First-principles data

Crystal, Space group, Case, Method, Result
Tm₂SnS₅ (thulium tin sulfide), "Imm2, no. 44", temperature: 300, Boltzmann equation in r2SCAN, "average κL at 300 K (BTE, r2SCAN) 4.60 W/m-K; κ_lat along the lowest-conductivity axis (T = 300 K, r²SCAN) 2.20 W/m-K; maximum-to-minimum directional phonon thermal conductivity ratio at 300 K from the r²SCAN functional 3.5; mean relative phonon linewidth at 300 K (r2SCAN) 1.7 %; relative coherence contribution to the lattice thermal conductivity at 300 K (BTE, r2SCAN) 2.12 %"
AlHfTaO₆ (aluminum hafnium tantalum oxide), "P2₁/c, no. 14", -, r2SCAN meta-GGA, net spin moment 0.00 μB per atom
AsOYZn, "R3̄m, no. 166", temperature: 300, "Boltzmann equation in PET-MAD, on a structure that the potential relaxed and DFT didn't", "average lattice thermal conductivity at 300 K from the Boltzmann transport equation with a machine-learned potential 5.41 W/m-K; highest principal lattice thermal conductivity at 300 K from the Peierls–Boltzmann equation with a machine-learned force field 6.08 W/m-K; κL along the lowest-κ direction at 300 K (MLIP, BTE) 4.06 W/m-K; MLIP-based Boltzmann-transport lattice thermal conductivity anisotropy (highest/lowest direction) at 300 K 1.50; isotropic average of κl at 300 K in the absence of isotopic disorder (MLFF-based Boltzmann transport calculation) 5.46 W/m-K; MLIP-BTE average phonon linewidth normalized by frequency at 300 K 2.70 %"
AgHg₂GaTe₄ (silver mercury gallium telluride), "I4̄2m, no. 121", temperature: 300, "Boltzmann equation in PET-MAD, on a structure that the potential relaxed and DFT didn't", MLIP-BTE average phonon linewidth normalized by frequency at 300 K 8.04 %